First-principles data

With r²SCAN with HSE06's shift, we obtain for SiMgBOxNy glass (Si:Mg:B = 61:23:16, O:N = 53:47) (remark: a learned potential made the glass) a theoretical Tauc gap energy E_T of 5.17 eV and a refractive index at 633 nm of 1.772.
With r²SCAN with HSE06's shift, we obtain for LaLuOxNy glass (La:Lu = 77:23, O:N = 86:14) (remark: a learned potential made the glass) a theoretical Tauc gap energy E_T of 3.17 eV and a refractive index at 633 nm of 2.171.
With r²SCAN with HSE06's shift, we obtain for Ge0.21Te0.13Se0.66 glass (remark: a learned potential made the glass; this method failed a lab check: Tauc gap, between like materials) a theoretical Tauc gap energy E_T of 1.49 eV.
With r²SCAN with HSE06's shift, we obtain for Nb0.17Zr0.17Te0.66O2.085 glass (remark: a learned potential made the glass) a theoretical Tauc gap energy E_T of 3.63 eV and a refractive index at 633 nm of 2.139.